Computed values

| Compound | Symmetry | Method | Result |
|---|---|---|---|
| ordered Cd$_{0.125}$Zn$_{0.875}$S$_{0.75}$Se$_{0.25}$ | P3m1, trigonal | DFT (r2SCAN) | mean electron effective mass 0.19 electron masses |
| Zr$_{2}$NbMo$_{3}$ | R$\bar{3}$m, rhombohedral | DFT-PBEsol | volume 18 Å³ per atom |